Simulation summary

- GaAlB2N4 in Amm2: PET-OMAD-S (machine-learned potential) Hill shear modulus 167.3 GPa, Hill Young's modulus EH 413.1 GPa, polycrystalline Poisson's ratio ν (Hill average) 0.235, empirically estimated Vickers hardness 25.26 GPa, longitudinal wave velocity of the polycrystalline aggregate 10.46 km s⁻¹, S-wave velocity of the polycrystalline material 6.160 km s⁻¹
- Sn2Au4SbBi in I4/mmm, No. 139: PET-MAD-S 1.6 (machine-learned potential) Hill shear modulus 10.65 GPa, Hill Young's modulus EH 30.68 GPa, polycrystalline Poisson's ratio ν (Hill average) 0.440
- VRuCo2 in P4/mmm: MACE-MPA-0 (machine-learned potential) Hill shear modulus 122.4 GPa, Hill Young's modulus EH 314.9 GPa, elastic constant C11 341.6 GPa, elastic constant C12 197.2 GPa, elastic constant C13 189.8 GPa, elastic constant C33 372.7 GPa
- BaHfF6 in R-3m, No. 166: PET-MAD-S 1.6 (machine-learned potential) Hill shear modulus 23.88 GPa, Hill Young's modulus EH 62.88 GPa, elastic constant C11 98.50 GPa, elastic constant C12 47.83 GPa, elastic constant C13 26.56 GPa, elastic constant C33 115.3 GPa
- NbNi4Ga in C2/m: SevenNet-0 (machine-learned potential) Hill shear modulus 49.61 GPa, Hill Young's modulus EH 136.4 GPa, polycrystalline Poisson's ratio ν (Hill average) 0.375, longitudinal wave velocity of the polycrystalline aggregate 5.293 km s⁻¹, S-wave velocity of the polycrystalline material 2.370 km s⁻¹, θD^el 343.4 K
- MgCdZn2Te3S in Cm: PET-OMAD-S (machine-learned potential) Hill shear modulus 17.76 GPa, Hill Young's modulus EH 47.26 GPa, frequency of the highest optical mode at Γ in the computed cell 316.7 cm-1, alloy formation enthalpy from the P-42m parent compounds MgCdZn2S4 and MgCdZn2Te4 30.80 meV/atom, polycrystalline Poisson's ratio ν (Hill average) 0.330, longitudinal wave velocity of the polycrystalline aggregate 3.733 km s⁻¹
- La4Ga4SeS in C2/m, No. 12: SevenNet-l3i5 (machine-learned potential) Hill shear modulus 28.41 GPa, Hill Young's modulus EH 73.31 GPa, polycrystalline Poisson's ratio ν (Hill average) 0.290, longitudinal wave velocity of the polycrystalline aggregate 3.978 km s⁻¹, S-wave velocity of the polycrystalline material 2.163 km s⁻¹, θD^el 242.9 K
- MgPbSnS3 in P3m1: DFT (PBEsol) Hill shear modulus 32.59 GPa, Hill Young's modulus EH 83.79 GPa, elastic constant C11 100.7 GPa, elastic constant C12 40.86 GPa, elastic constant C13 50.38 GPa, elastic constant C33 102.6 GPa